Within r2SCAN, B2Rh5SiZn2 (P4/mbm, tetragonal) is found to have a plasma frequency of 2.88 eV, a rms Fermi velocity of 4.34 ×10⁵ m/s, a resistivity times mean free path of 29.7 ×10⁻¹⁶ Ω m², a lowest plasma frequency of 2.45 eV, a highest plasma frequency of 3.60 eV and a resistivity times mean free path along best axis of 20.8 ×10⁻¹⁶ Ω m². Within r2SCAN, Sc2Zn3In3 (P-6m2) is found to have a plasma frequency of 4.32 eV, a rms Fermi velocity of 6.03 ×10⁵ m/s, a resistivity times mean free path of 17.0 ×10⁻¹⁶ Ω m², a lowest plasma frequency of 4.22 eV, a highest plasma frequency of 4.37 eV and a resistivity times mean free path along best axis of 15.8 ×10⁻¹⁶ Ω m². Within r2SCAN, Ba5Ga4La3O16 (P1, triclinic) is found to have a plasma frequency of 0.56 eV, a rms Fermi velocity of 0.64 ×10⁵ m/s, a resistivity times mean free path of 110 ×10⁻¹⁶ Ω m², a lowest plasma frequency of 0.38 eV, a highest plasma frequency of 0.74 eV and a resistivity times mean free path along best axis of 67.8 ×10⁻¹⁶ Ω m². AsLa2Te (P4/mmm, tetragonal) was studied in r²SCAN+rVV10, where its plasma frequency equals 3.93 eV, its rms Fermi velocity equals 7.01 ×10⁵ m/s, its resistivity times mean free path equals 22.7 ×10⁻¹⁶ Ω m², its lowest plasma frequency equals 3.92 eV, its highest plasma frequency equals 3.97 eV and its resistivity times mean free path along best axis equals 22.6 ×10⁻¹⁶ Ω m².